Calculated properties

compound, space group, theory, result
C7H11MnN5O7, No. 2, r²SCAN+rVV10, electric field gradient V_zz at Mn 2.00 ×10²¹ V/m²; EFG asymmetry parameter η at the Mn site 0.66; absolute value of eQV_zz/h at the manganese nucleus 16.0 MHz; highest ν_NQR(Mn) 4.47 MHz
Y-Ir-Zn-Ga compound Y2Ir4ZnGa3, No. 115, r²SCAN, ρλ figure of merit along the worst transport axis 26.9 ×10⁻¹⁶ Ω m²